DFT results

ZnVO3 [C2/c]; r2SCAN+U; saturation magnetisation μ_0M_s: 0.22 T
Rb2Cd2Be3F12 [P213]; DFT (r2SCAN); E above hull: 7 meV atom⁻¹; E_coh per atom: 4.46 eV atom⁻¹; density ρ: 3.85 g cm⁻³
EuGaGe [P6₃/mmc, #194]; DFT (r2SCAN); real part of the dielectric constant at a wavelength of 633 nm: 10; imaginary part of the dielectric function at 633 nm: 16
Ca₃Co₂O₇ [Cmc2₁, #36]; r2SCAN+U; T_CW: 53 K
Na₂DyMoO₄(PO₄) [Ibca, #73]; DFT (r2SCAN); m_e*: 4.60 m_e
C₈H₁₂Li₂N₂O₁₃ [P2₁/m, #11]; r2SCAN+rVV10 shifted to the HSE06 gap; long-wavelength refractive index: 1.67; electronic part of the relative permittivity (ε_el): 2.80; refractive index at a wavelength of 589 nm: 1.71; long-wavelength birefringence: 0.329; 589 nm birefringence: 0.356; Abbe number: 27
Sc₂RhZn [Fm3̄m, #225]; DFT (r2SCAN); Sc 3d partial density of states at the Fermi level per eV per Sc atom: 0.61; Rh 4d partial density of states at the Fermi level per eV per Rh atom: 0.30; Zn 3d partial density of states at the Fermi level per eV per Zn atom: 0.015
K₃Pr₂DyTe₆ [C2/m, #12]; r2SCAN+rVV10; Te 5p electron count per atom (filled states): 4.8; DOS-weighted average of E − E_VBM over occupied Te 5p states: -1.57 eV